We ran r²SCAN on SmCsO2 (No. 194) (at T = 600 K) and found that its a-axis lattice thermal conductivity of a single 100 nm grain is 2.9 W m⁻¹ K⁻¹, its lattice contribution to the thermal conductivity along b within one grain of size 100 nm is 2.9 W m⁻¹ K⁻¹ and its c-axis lattice thermal conductivity of a single 100 nm grain is 1.6 W m⁻¹ K⁻¹.
When Al8C3N4 (No. 166) (at T = 300 K) is calculated with r²SCAN (remark: metallic, and in good metals electrons carry most of the heat; the lattice part leaves out scattering by electrons, so may be too high), the a-axis lattice thermal conductivity of a single 100 nm grain is 35 W m⁻¹ K⁻¹, the lattice contribution to the thermal conductivity along b within one grain of size 100 nm is 35 W m⁻¹ K⁻¹ and the c-axis lattice thermal conductivity of a single 100 nm grain is 15 W m⁻¹ K⁻¹.
We ran r²SCAN on MgSiO3 post-perovskite (Cmcm) (at 300 K) and found that its a-axis lattice thermal conductivity of a single 100 nm grain is 20 W m⁻¹ K⁻¹, its lattice contribution to the thermal conductivity along b within one grain of size 100 nm is 5.7 W m⁻¹ K⁻¹ and its c-axis lattice thermal conductivity of a single 100 nm grain is 12 W m⁻¹ K⁻¹.
We ran r²SCAN on TiBaSi3O9 (No. 188) (at T = 600 K) and found that its a-axis lattice thermal conductivity of a single 100 nm grain is 1.5 W m⁻¹ K⁻¹, its lattice contribution to the thermal conductivity along b within one grain of size 100 nm is 1.5 W m⁻¹ K⁻¹ and its c-axis lattice thermal conductivity of a single 100 nm grain is 2.5 W m⁻¹ K⁻¹.
When Zn4MnO5 (P3m1) (at 300 K) is calculated with r²SCAN+U, the a-axis lattice thermal conductivity of a single 100 nm grain is 16 W m⁻¹ K⁻¹, the lattice contribution to the thermal conductivity along b within one grain of size 100 nm is 16 W m⁻¹ K⁻¹ and the c-axis lattice thermal conductivity of a single 100 nm grain is 9.9 W m⁻¹ K⁻¹.
We ran r²SCAN+U on NdCrO3 (Pnma) (at 600 K) and found that its a-axis lattice thermal conductivity of a single 100 nm grain is 2.8 W m⁻¹ K⁻¹, its lattice contribution to the thermal conductivity along b within one grain of size 100 nm is 3.1 W m⁻¹ K⁻¹ and its c-axis lattice thermal conductivity of a single 100 nm grain is 3.0 W m⁻¹ K⁻¹.
We ran r²SCAN on perovskite ZrCaS3 (at T = 300 K) and found that its a-axis lattice thermal conductivity of a single 100 nm grain is 1.7 W m⁻¹ K⁻¹, its lattice contribution to the thermal conductivity along b within one grain of size 100 nm is 1.7 W m⁻¹ K⁻¹ and its c-axis lattice thermal conductivity of a single 100 nm grain is 1.5 W m⁻¹ K⁻¹.
When calcium bromapatite (Ca5P3O12Br) (at T = 300 K) is calculated with r²SCAN, the a-axis lattice thermal conductivity of a single 100 nm grain is 1.3 W m⁻¹ K⁻¹, the lattice contribution to the thermal conductivity along b within one grain of size 100 nm is 1.3 W m⁻¹ K⁻¹ and the c-axis lattice thermal conductivity of a single 100 nm grain is 1.5 W m⁻¹ K⁻¹.
When Ca2Ge (No. 62) (at T = 300 K) is calculated with r²SCAN, the a-axis lattice thermal conductivity of a single 100 nm grain is 1.5 W m⁻¹ K⁻¹, the lattice contribution to the thermal conductivity along b within one grain of size 100 nm is 1.6 W m⁻¹ K⁻¹ and the c-axis lattice thermal conductivity of a single 100 nm grain is 1.4 W m⁻¹ K⁻¹.
When MnGeO4 (No. 65) (at T = 600 K) is calculated with r²SCAN+U, the a-axis lattice thermal conductivity of a single 100 nm grain is 12 W m⁻¹ K⁻¹, the lattice contribution to the thermal conductivity along b within one grain of size 100 nm is 10 W m⁻¹ K⁻¹ and the c-axis lattice thermal conductivity of a single 100 nm grain is 20 W m⁻¹ K⁻¹.
When AlSiP3 (No. 62) (at T = 300 K) is calculated with r²SCAN, the a-axis lattice thermal conductivity of a single 100 nm grain is 7.0 W m⁻¹ K⁻¹, the lattice contribution to the thermal conductivity along b within one grain of size 100 nm is 7.2 W m⁻¹ K⁻¹ and the c-axis lattice thermal conductivity of a single 100 nm grain is 5.6 W m⁻¹ K⁻¹.
We ran r²SCAN on SrAlGeH (P3m1) (at 600 K) and found that its a-axis lattice thermal conductivity of a single 100 nm grain is 3.6 W m⁻¹ K⁻¹, its lattice contribution to the thermal conductivity along b within one grain of size 100 nm is 3.6 W m⁻¹ K⁻¹ and its c-axis lattice thermal conductivity of a single 100 nm grain is 2.4 W m⁻¹ K⁻¹.